Simulation summary

When Mo2Ni3P (P63/mmc) is calculated with DFT (r2SCAN), the log moment slope with log volume is 1.21 and the hydrostatic bulk modulus is 271 GPa. When BaMnO2I (Cmcm) is calculated with r2SCAN+U+rVV10, the net magnetic moment is 0.00 μB/atom. When InMgY2 (P4/mmm) is calculated with DFT (r2SCAN), the states at the Fermi level per eV per atom of its element (Y 4d) is 1.12, the states at the Fermi level per eV per atom of its element (In 5s) is 0.007 and the states at the Fermi level per eV per atom of its element (In 5p) is 0.24. When Bi4NiPt (P21/c) is calculated with r2SCAN+rVV10, the width of hyperbolic range is 0.00 eV and the mean interband ε2 from 800 to 2500 nm is 62. When Co2NiW (I4/mmm) is calculated with DFT (r2SCAN), the interband ε2 (0.5 eV) is 74, the interband ε2 (0.75 eV) is 51, the interband ε2 (1 eV) is 49, the interband ε2 (1.25 eV) is 33, the interband ε2 (1.5 eV) is 25 and the interband ε2 (2 eV) is 30. When CsCl-type FeRh is calculated with DFT (r2SCAN), the states at the Fermi level is 0.86 per eV per atom. We ran DFT (r2SCAN) on Fe2GePd6 (Fmmm) and found that its formation energy is -0.24 eV/atom. When Br9Cs3Pu2Sr (P-3m1) is calculated with r2SCAN+rVV10, the computed band gap is 0.00 eV. We ran hybrid DFT (HSE06) on CsNpO2(CO3) (P63/mmc) and found that its computed band gap is 4.05 eV. When CoRh4CuGa2 (P4/mmm) is calculated with DFT (r2SCAN), the electrons per atom (filled shells, Ga 4s) is 1.2, the band centre from the Fermi level (filled shells, Ga 4s) is -7.27 eV, the electrons per atom (filled shells, Ga 4p) is 2.2 and the band centre from the Fermi level (filled shells, Ga 4p) is -3.92 eV. When Pd2RhSb (P4/mmm) is calculated with DFT (r2SCAN), the states at Fermi level with spin-orbit coupling is 0.31 per eV per atom. We ran hybrid DFT (HSE06) on BaNa2Si4 (Ima2) and found that its computed band gap is 1.56 eV. When Pd2SnU (Pnma) is calculated with DFT (r2SCAN), the formation energy is -0.55 eV/atom. We ran r2SCAN+rVV10 on the 121Sb Mössbauer spectrum of Cs2Sn3Sb2S10 (P21/c) and found that its isomer shift against InSb (Sb) is -4.31 mm/s, its quadrupole coupling (Sb) is 11.80 mm/s, its field gradient Vzz (Sb) is -26.9 ×10²¹ V/m² and its field gradient's asymmetry (Sb) is 0.35. When cryolite-type CuF6Na3 (P21/c) is calculated with DFT (r2SCAN), the electrons per atom (filled shells, Cu 3d) is 8.7, the band centre from the valence band top (filled shells, Cu 3d) is -3.03 eV, the electrons per atom (filled shells, F 2p) is 5.7 and the band centre from the valence band top (filled shells, F 2p) is -1.70 eV. When Mo2Nb3Ta2 (R-3m) is calculated with DFT (r2SCAN), the unscreened plasma energy of free electrons is 6.45 eV, the least unscreened plasma energy over polarisations is 6.28 eV, the lowest plasmon is 10.84 eV, the plasmonic quality −ε1/ε2 at 633 nm is 0.13, the sunlight absorbed by an opaque piece is 33 % and the daylight through a 10 nm film is 19 %. When Ba3C2N4 (Immm) is calculated with DFT (r2SCAN), the permittivity at 633 nm (ε1) is -1.9 and the permittivity at 633 nm (ε2) is 8.6. We ran DFT (r2SCAN) on HfIr3Sc2 (Cmmm) and found that its interband ε2 (0.5 eV) is 33, its interband ε2 (0.75 eV) is 32, its interband ε2 (1 eV) is 26, its interband ε2 (1.25 eV) is 28, its interband ε2 (1.5 eV) is 29 and its interband ε2 (2 eV) is 14. We ran r2SCAN+rVV10 on C18H18N8NiO2 (P-1) and found that its elastic constant (C11) is 29.7 GPa, its elastic constant (C12) is 12.5 GPa, its elastic constant (C13) is 18.5 GPa, its elastic constant (C22) is 18.3 GPa, its elastic constant (C23) is 12.5 GPa and its elastic constant (C33) is 28.9 GPa. When LiNO2·H2O (P21/c) is calculated with r2SCAN+rVV10, the mean electron effective mass is 8.40 m_e. When Ca3TiNb3N8 (R-3m) is calculated with DFT (r2SCAN), the elastic constant (C11) is 418 GPa, the elastic constant (C12) is 96.9 GPa, the elastic constant (C13) is 77.9 GPa, the elastic constant (C33) is 336 GPa, the elastic constant (C44) is 110 GPa and the elastic constant (C14) is -16.7 GPa. We ran DFT (r2SCAN) on CaCuGa (C2/m) and found that its field gradient Vzz (Ca) is 0.94 ×10²¹ V/m², its field gradient's asymmetry (Ca) is 0.36, its quadrupole coupling size (Ca) is 0.924 MHz, its highest NQR line (Ca) is 0.196 MHz, its field gradient Vzz (Cu) is 2.59 ×10²¹ V/m² and its field gradient's asymmetry (Cu) is 0.80. When the 119Sn Mössbauer spectrum of K2O6Rh2Sn (C2/m) is calculated with DFT (r2SCAN), the isomer shift against CaSnO3 or SnO2 (Sn) is 0.68 mm/s, the quadrupole splitting (Sn) is -0.89 mm/s, the field gradient Vzz (Sn) is 10.7 ×10²¹ V/m² and the field gradient's asymmetry (Sn) is 0.02. When Co5Fe5Mo2Y (P-1) is calculated with DFT (r2SCAN), the magnetisation is 1.35 T and the spin polarisation at Fermi level is -22 %.